| Compound | System | Theory | Remark | Ca–N nearest-neighbour bond length for charge +4 [Å] | Magnitude of the Ca displacement from its lattice site for defect charge +4 [Å] | Ca–N nearest-neighbour bond length for charge +2 [Å] | Magnitude of the Ca displacement from its lattice site for defect charge +2 [Å] | Ca–N nearest-neighbour bond length for charge -1 [Å] | Magnitude of the Ca displacement from its lattice site for defect charge -1 [Å] |
|---|---|---|---|---|---|---|---|---|---|
| alpha-silicon nitride | silicon-site calcium (Ca_{Si}), Wyckoff position 6c, coordinated by 4 N at an average distance of 1.74 Å | HSE | this charge state isn't settled | 2.30 | 1.94 | 2.26 | 2.16 | 2.25 | 2.01 |